{"formula": "gas-phase dissociative ionization e⁻ + GeH2(py) → GeH2⁺ (as loosely held pieces) + pyridine + 2 e⁻", "case": "py: pyridine", "xc": "CCSD(T)//ωB97X-D3(BJ)", "remark": "not checked against measurements", "0 K thermochemical threshold energy [eV]": 9.95}
{"formula": "dissociative electron ionisation of an isolated HCOOH molecule into HOCO⁺, atomic hydrogen and 2 outgoing electrons", "case": "parent molecule: formic acid", "xc": "CCSD(T)//ωB97X-D3(BJ)", "0 K thermochemical threshold energy [eV]": 12.25}
{"formula": "electron-impact ion-pair formation from gas-phase Zr(SiH3)4 yielding rearranged Zr(SiH3)3⁺ and the SiH3⁻ anion", "xc": "r2SCAN-D4//ωB97X-D3(BJ)", "remark": "not checked against measurements", "0 K thermochemical threshold energy [eV]": 6.73}
{"formula": "gas-phase dissociative electron attachment e⁻ + BMe2(NSi2H6) → BMe(NSi2H6) + CH3⁻", "xc": "CCSD(T)//ωB97X-D3(BJ)", "remark": "not checked against measurements", "0 K thermochemical threshold energy [eV]": 4.26}
{"formula": "gas-phase dissociative ionization e⁻ + BCl2(Me-amd) → BCl(Me-amd)⁺ + Cl + 2 e⁻", "case": "Me-amd: N,N'-dimethylacetamidinato", "xc": "B2GP-PLYP-D3(BJ)//ωB97X-D3(BJ)", "remark": "not checked against measurements", "0 K thermochemical threshold energy [eV]": 9.80}
{"formula": "the gas-phase dissociative electron attachment e⁻ + InH3(NCMe) → InH2(NCMe) + H⁻", "case": "NCMe: acetonitrile", "xc": "r2SCAN-D4//ωB97X-D3(BJ)", "remark": "not checked against measurements", "0 K thermochemical threshold energy [eV]": 2.34}
{"formula": "gas-phase ion-pair formation e⁻ + AlCl2(OEt) → AlCl2⁻ + OEt⁺ (rearranged) + e⁻", "xc": "ωB97M-V//ωB97X-D3(BJ)", "remark": "not checked against measurements", "0 K thermochemical threshold energy [eV]": 8.69}
{"formula": "dissociative ionization of gaseous MoCl(CO) to MoCl⁺ + CO + 2e⁻ by electron impact", "xc": "PBE0-D3(BJ)//ωB97X-D3(BJ)", "remark": "not checked against measurements", "0 K thermochemical threshold energy [eV]": 9.71}
{"formula": "gas-phase ion-pair formation e⁻ + SiCpF → SiF⁺ + Cp⁻ + e⁻", "xc": "CCSD(T)//ωB97X-D3(BJ)", "remark": "not checked against measurements", "0 K thermochemical threshold energy [eV]": 8.81}
{"formula": "gas-phase dissociative ionization e⁻ + SiH2(py) → SiH(py)⁺ + H + 2 e⁻", "case": "py: pyridine", "xc": "B2GP-PLYP-D3(BJ)//ωB97X-D3(BJ)", "remark": "not checked against measurements", "0 K thermochemical threshold energy [eV]": 8.84}
{"formula": "gas-phase EI fragmentation pathway SiH2(CF3) + e⁻ → SiH(CF3) + H⁺ + 2e⁻", "xc": "ωB97M-V//ωB97X-D3(BJ)", "remark": "not checked against measurements", "0 K thermochemical threshold energy [eV]": 16.15}
{"formula": "gas-phase EI fragmentation pathway RuO2H + e⁻ → RuO2 + H⁺ + 2e⁻", "xc": "r2SCAN-D4//ωB97X-D3(BJ)", "remark": "not checked against measurements", "0 K thermochemical threshold energy [eV]": 16.66}